[r2SCAN] intermetallic Mg3Cu2Ga4 (C2/m): elastic constant C44 = 34.9 GPa, elastic constant C55 = 43.3 GPa, elastic constant C66 = 39.2 GPa, elastic constant C15 = -15.9 GPa, elastic constant C25 = -10.0 GPa, elastic constant C35 = -15.3 GPa
[r2SCAN] MnPdTiSe4 (manganese palladium titanium selenide) (Cm): elastic constant C46 = -2.2 GPa
[r2SCAN] intermetallic Au3Cd (Pm-3m): elastic constant C11 = 144 GPa, elastic constant C12 = 126 GPa, elastic constant C44 = 24.1 GPa
[r2SCAN] intermetallic Ni2Rh4IrPt (P4/mmm): elastic constant C11 = 374 GPa, elastic constant C12 = 208 GPa, elastic constant C13 = 189 GPa, elastic constant C33 = 359 GPa, elastic constant C44 = 160 GPa, elastic constant C66 = 167 GPa
[r2SCAN] NbSi (niobium silicide) (Cmcm): elastic constant C44 = 96.9 GPa, elastic constant C55 = 154 GPa, elastic constant C66 = 104 GPa
[r²SCAN+rVV10] In2SnSe4 (indium tin selenide) (C2/m): elastic constant C44 = 15.4 GPa, elastic constant C55 = 20.5 GPa, elastic constant C66 = 28.4 GPa, elastic constant C15 = 2.6 GPa, elastic constant C25 = -11.0 GPa, elastic constant C35 = -4.0 GPa
[r2SCAN] DyCrB4 (Pbam): elastic constant C11 = 521 GPa, elastic constant C12 = 65.3 GPa, elastic constant C13 = 72.6 GPa, elastic constant C22 = 518 GPa, elastic constant C23 = 78.1 GPa, elastic constant C33 = 403 GPa
[r2SCAN] MgPd2Sn2 (Pmmn): elastic constant C11 = 163 GPa, elastic constant C12 = 62.9 GPa, elastic constant C13 = 88.9 GPa, elastic constant C22 = 151 GPa, elastic constant C23 = 66.7 GPa, elastic constant C33 = 142 GPa